First-principles data

| compound | symmetry | theory | formation energy from the elements [eV/atom] |
|---|---|---|---|
| BaSr4Ti5O15 | P4/mmm | hybrid DFT (HSE06) | -3.26 |
| RuIr2Te6 | C2/m | hybrid DFT (HSE06) | -0.31 |
| orthorhombic Ga1 K1 O2 | Ima2 | DFT (r2SCAN) | -2.02 |
| rhombohedral Se1 Si8 Te7 | R3m | r2SCAN+rVV10 | 0.22 |
| orthorhombic Ca1 Ga4 Ni1 | Cmcm | DFT (r2SCAN) | -0.45 |
| cubic Al7 Cu16 Er6 | Fm-3m | DFT (r2SCAN) | -0.42 |
| rhombohedral Ca3 In4 La1 | R-3m | DFT (r2SCAN) | -0.60 |
| AgCuCdSiS4 | I-4 | DFT (r2SCAN) | -0.60 |
| rhombohedral Cu3 Mn3 Te8 | R-3m | DFT (r2SCAN) | -0.27 |
| SrSc2Te4 | Pnma | DFT (r2SCAN) | -1.61 |
| Ag2CdGeTe4 | Pc | hybrid DFT (HSE06) | -0.28 |
| NaGaW2O8 | C2/c | r2SCAN+U | -2.24 |